First-principles data

| Crystal | System | Method | Remark | Shortest bond from adsorbate C to surface Rh [Å] | C-O bond length within the adsorbate [Å] |
|---|---|---|---|---|---|
| CO adsorbed on Rh(111) with an O precoverage of 9.9 nm⁻² | surface cell area 1.01 nm² | rev-vdW-DF2 | the layer rearranges into a higher form than its reference, and a lower one may exist; the search may have missed a lower arrangement of the layer | 1.86 | 1.15 |